Q: What does hybrid DFT (HSE06) give for La5P3Te [R3m]?
A: The mean atomic volume is 31.3 Å^3/atom.

Q: What does HSEsol give for Sn5In3Li3 [P-43m]?
A: The mean atomic volume is 26.2 Å^3/atom.

Task: estimate the DFT (r2SCAN) result for LiBa4B3N6 [Im-3m].
Answer: mean atomic volume 17.3 Å^3/atom

Q: What does r²SCAN+rVV10 give for CrGa2ScSe6 [P21/c]?
A: The mean atomic volume is 24.6 Å^3/atom.

Task: estimate the DFT (r2SCAN) result for PtZn3O5 [Pca21].
Answer: mean atomic volume 11.4 Å^3/atom

Task: estimate the DFT (r2SCAN) result for CoFeNb2 [R-3m].
Answer: mean atomic volume 14.4 Å^3/atom

Q: What does DFT (r2SCAN) give for CuGe3 [P-3m1]?
A: The mean atomic volume is 19.9 Å^3/atom.

Q: What does DFT (r2SCAN) give for GaMn5Se8 [F-43m]?
A: The mean atomic volume is 22.2 Å^3/atom.